Calculated properties

With rVV10, we obtain for Zn substituting for W in 2H-WTe2 (P63/mmc) (1 in 8) (remark: doubtful: the moment doesn't fit the electron count, so bands are partly filled on this k-mesh) a net spin moment of the cell of 1.556 μB and a largest spin moment on one atom of 0.321 μB. Calculations on a neutral Al-site vacancy (VAl) (next to 1 As and 3 P) in InAl₃P₃As (C2) (48-site supercell) with DFT-LDA yield a net spin moment of the cell of 0.991 μB and a largest spin moment on one atom of 0.109 μB. Calculations on a Ca atom occupying a Rb lattice site (CaRb) in RbBaBr₃ (Pmmn) (substituted fraction x = 1/6) with DFT-LDA (remark: doubtful) yield a net spin moment of the cell of 0.167 μB and a largest spin moment on one atom of 0.067 μB. Calculations on a neutral O-site vacancy (VO) (4-fold site) in cesium diuranate (C2/m) (33-site supercell) with r2SCAN meta-GGA (remark: doubtful) yield a net spin moment of the cell of 2 μB. With DFT-LDA, we obtain for a Mg atom occupying a Mn lattice site (MgMn) (site 2 of 2) in CaMn₂SnO₆ (R3) (substituted fraction x = 1/8) a net spin moment of the cell of 27 μB and a largest spin moment on one atom of 4.588 μB. Calculations on Ge substituting for In (site 2 of 2) in In2GaAl3As6 (P3m1) (1 in 8) with r2SCAN meta-GGA (remark: doubtful: the moment doesn't fit the electron count, so bands are partly filled on this k-mesh) yield a net spin moment of the cell of 0.556 μB and a largest spin moment on one atom of 0.082 μB. Calculations on a Nb atom occupying a Hf lattice site (NbHf) in MgSc₂HfO₆ (R3) (substituted fraction x = 1/4) with TASK yield a net spin moment of the cell of 1 μB and a largest spin moment on one atom of 0.687 μB. With TM, we obtain for a Cr atom occupying a Ca lattice site (CrCa) in scheelite-type calcium molybdate (I4₁/a) (substituted fraction x = 1/4) a net spin moment of the cell of 4 μB and a largest spin moment on one atom of 3.590 μB. Calculations on Cd substituting for Na in NaGaCl4 (P212121) (1 in 4) with DFT (PBEsol) (remark: doubtful) yield a net spin moment of the cell of 0.500 μB and a largest spin moment on one atom of 0.223 μB. With DFT (PBEsol), we obtain for a S atom occupying an O lattice site (SO) in GeCu₂O₄ (C2/c) (substituted fraction x = 1/16) (remark: doubtful: it relaxed to a cell whose proportions differ from the given one's by over 8%) a net spin moment of the cell of 0.064 μB and a largest spin moment on one atom of 0.548 μB. Calculations on a Ge atom occupying a Ga lattice site (GeGa) (4-fold site) in SrFeGa₄ (Pmma) (substituted fraction x = 1/16) with DFT (PBEsol) (remark: doubtful: a label or description may not fit the structure that was computed) yield a net spin moment of the cell of 1.239 μB. Calculations on a N atom occupying a S lattice site (NS) (site 1 of 2) in dipotassium disulfide (P6̄2m) (substituted fraction x = 1/18) with DFT-LDA yield a net spin moment of the cell of 1 μB and a largest spin moment on one atom of 0.665 μB. With optB88-vdW, we obtain for Se substituting for P in a sheet of LiAlP2S6 (1 in 8) a net spin moment of the cell of 1 μB and a largest spin moment on one atom of 0.454 μB. Calculations on a Pb atom occupying a Li lattice site (PbLi) (next to 4 Li and 4 Si) in Li₂MgSi (F4̄3m) (substituted fraction x = 1/32) with r2SCAN meta-GGA (remark: doubtful) yield a net spin moment of the cell of 0.250 μB and a largest spin moment on one atom of 0.021 μB. Calculations on a S atom occupying a Br lattice site (SBr) (next to 2 Tl) in Cs₂Tl₃Br₅ (C2/m) (substituted fraction x = 1/15) with MS1 yield a net spin moment of the cell of 0.999 μB and a largest spin moment on one atom of 0.321 μB. With r2SCAN meta-GGA, we obtain for a neutral In interstitial in InAl5As6 (R3) (24-atom cell) (remark: doubtful) a net spin moment of the cell of 0.100 μB and a largest spin moment on one atom of 0.006 μB. With r2SCAN meta-GGA, we obtain for a Br atom occupying a Te lattice site (BrTe) (next to 3 Bi) in a sheet of ScGeBiTe₄ (substituted fraction x = 1/16) a net spin moment of the cell of 1 μB and a largest spin moment on one atom of 0.100 μB. With DFT-LDA, we obtain for a neutral B-site vacancy (VB) in BSF (P2₁/m) (24-site supercell) (remark: doubtful) a net spin moment of the cell of 0.332 μB and a largest spin moment on one atom of 0.077 μB. Calculations on a F atom occupying an O lattice site (FO) (2-fold site) in lithium niobate (Pm) (substituted fraction x = 1/18) with DFT (PBEsol) (remark: doubtful) yield a net spin moment of the cell of 0.336 μB and a largest spin moment on one atom of 0.054 μB. Calculations on a neutral Ga-site vacancy (VGa) (site 2 of 3) in Ga₃Al₄As₆Sb (Imm2) (28-site supercell) with RS-DDH (remark: doubtful) yield a net spin moment of the cell of 0.250 μB and a largest spin moment on one atom of 0.029 μB. Calculations on a P atom occupying a Se lattice site (PSe) in MgZn₅S₅Se (P3m1) (substituted fraction x = 1/4) with r2SCAN+D3(BJ)-ATM (remark: doubtful: the moment doesn't fit the electron count, so bands are partly filled on this k-mesh) yield a net spin moment of the cell of 0.556 μB and a largest spin moment on one atom of 0.165 μB. With DFT (PBEsol), we obtain for an I atom occupying a Se lattice site (ISe) (next to 1 As and 1 Se) in arsenic pentaselenide (Fdd2) (substituted fraction x = 1/20) (remark: doubtful) a net spin moment of the cell of 0.500 μB and a largest spin moment on one atom of 0.139 μB. Calculations on a neutral Mn-site vacancy (VMn) in a sheet of CdMn₂Br₆ (36-site supercell) with r2SCAN meta-GGA yield a net spin moment of the cell of 33 μB and a largest spin moment on one atom of 4.494 μB. With DFT (PBEsol), we obtain for a Se atom occupying an O lattice site (SeO) (6-fold site) in KNaGdTaO₅ (P4/nmm) (substituted fraction x = 1/20) a net spin moment of the cell of 28 μB and a largest spin moment on one atom of 6.875 μB.